formula  symmetry  case  theory  remark  average electron effective mass [mₑ]
orthorhombic Na₂O₄PbZn  C222₁  -  r2SCAN meta-GGA  -  0.34
tetragonal ordered ZnSe₀.₂₅Te₀.₇₅  P-4m2  -  PBE+D3  -  0.08
monoclinic ordered WSe₁.₅S₀.₅  Cm  +3% biaxial strain in the (100) plane, other dimensions held  optB88-vdW  doubtful  0.47
alpha-MnO₄S  -  +1.5% biaxial strain in the (100) plane  DFT-LDA  -  1.93